{"formula": "tetragonal CdGeN2 (101)", "sg": "I-42d", "case": "half a plane of N termination above Cd, from the bulk band edges", "xc": "r²SCAN", "ionization energy [eV]": 5.20}
{"formula": "2H-WS2", "case": "C replacing S adjacent to a S vacancy defect", "xc": "r²SCAN", "(0/-1) level relative to the valence band maximum [eV]": 0.83}
{"formula": "orthorhombic Co2Mn3O8 (100)", "sg": "Pmn2_1", "case": "Mn (out of MnO) termination above O (out of MnO) and O, from the bulk band edges", "xc": "r²SCAN+U", "electron affinity (EA) [eV]": 4.23}
{"formula": "CaCoTe2O8", "sg": "Cmmm", "case": "(111) surface, ending in half a plane of CoO2 over O, from the bulk band edges", "xc": "r²SCAN+U", "ionization energy [eV]": 6.42}
{"formula": "rhombohedral ZnCoF6 (0001)", "sg": "R-3", "case": "half a plane of Zn termination above 3 F", "xc": "r²SCAN+U", "energy of occupied surface states above the valence band maximum [eV]": 0.75, "isotropic surface stress f (tensile positive) [N/m]": -0.8}
{"formula": "beta-Si3N4", "sg": "P6_3/m", "case": "B replacing Si adjacent to a Si antisite on the N site", "xc": "r²SCAN", "remark": "B_Si–Si_N(0) can rearrange into a lower defect; B_Si–Si_N(-2) can rearrange into a lower defect; B_Si–Si_N can rearrange into a lower defect", "(0/-2) level relative to the valence band maximum [eV]": 3.30}
{"formula": "zincblende MgS", "case": "Pr replacing Mg, at the chemical potential limit most favorable to the defect", "xc": "r²SCAN with HSE06 band edges", "remark": "further charges may be stable", "formation energy in the +1 charge state with the Fermi level at the valence band maximum [eV]": -1.64, "formation energy in the 0 charge state with the Fermi level at the valence band maximum [eV]": 1.94, "formation energy in the -1 charge state with the Fermi level at the valence band maximum [eV]": 7.16}
{"formula": "orthorhombic AuTe2Cl (021)", "sg": "Cmcm", "case": "Cl termination above Te", "xc": "r²SCAN+rVV10", "γ_surf [J m-2]": 0.55}